At the PET-OMat-S (machine-learned potential) level, Cr$_2$ZrS$_4$ [C2/m, No. 12] shows a frequency of the lowest Γ-point optical mode (negative values denote imaginary frequencies) of 117.2 cm⁻¹.
At the DFT-PBEsol level, MgLaPt [P4/nmm, No. 129] shows a frequency of the lowest Γ-point optical mode (negative values denote imaginary frequencies) of 60.31 cm⁻¹.
At the DFT-PBEsol level, RbNaSe [P4/nmm, No. 129] shows a frequency of the lowest Γ-point optical mode (negative values denote imaginary frequencies) of 60.60 cm⁻¹, a mean electronic dielectric constant ε$_∞$ of 4.008, a direction-averaged n(0) of 2.002 and a birefringence Δn (n$_e$ − n$_o$) of -0.007.
According to MACE-MPA-0 (machine-learned potential), La$_2$Pd$_6$P [R$\bar{3}$m, No. 166] has a frequency of the lowest Γ-point optical mode (negative values denote imaginary frequencies) of 64.67 cm⁻¹.
At the MACE-MPA-0 (machine-learned potential) level, La3RhPt2In3 [P-62m] shows a frequency of the lowest Γ-point optical mode (negative values denote imaginary frequencies) of 67.25 cm⁻¹.
At the EAM (force field) level, Pt$_4$NiAu [P4/mmm, No. 123] shows a frequency of the lowest Γ-point optical mode (negative values denote imaginary frequencies) of 44.54 cm⁻¹.
According to DFT-PBEsol, MgPt$_5$Al$_2$ [I4/mmm, No. 139] has a frequency of the lowest Γ-point optical mode (negative values denote imaginary frequencies) of 76.15 cm⁻¹.
At the PET-OMat-S (machine-learned potential) level, TiCoAgAl [P4mm, No. 99] shows a frequency of the lowest Γ-point optical mode (negative values denote imaginary frequencies) of 101.2 cm⁻¹.
At the DFT-PBEsol level, Ni$_2$InSn$_2$ [Pmmn, No. 59] shows a frequency of the lowest Γ-point optical mode (negative values denote imaginary frequencies) of 51.11 cm⁻¹.
At the DFT-PBEsol level, Fe$_2$IrAl$_3$ [P4/mmm, No. 123] shows a frequency of the lowest Γ-point optical mode (negative values denote imaginary frequencies) of 128.1 cm⁻¹.
According to PET-MAD-S 1.6 (machine-learned potential), Sr$_3$Au$_2$In$_7$ [C2/m, No. 12] has a frequency of the lowest Γ-point optical mode (negative values denote imaginary frequencies) of 33.92 cm⁻¹.
At the PET-OMAD-S (machine-learned potential) level, Zr$_4$CSb$_2$As [P$\bar{3}$m1, No. 164] shows a frequency of the lowest Γ-point optical mode (negative values denote imaginary frequencies) of 86.35 cm⁻¹.